According to r2SCAN, Na3InCl6 (R3, #146) has a calculated band gap of 4.31 eV.
At the PET-OMAD-S (machine-learned potential) level, CdHg5S5Se (P3m1, #156) shows a bulk modulus of 57 GPa.
According to r2SCAN, LaMnTiSn2 (I-4m2, #119) (remark: doubtful; without LO-TO splitting) has a top optical phonon of 240 cm-1.
At the HSE06 level, PtI2Br (C2/c, #15) (+2% equibiaxial strain in (001), other strain components zero) shows a calculated band gap of 1.11 eV.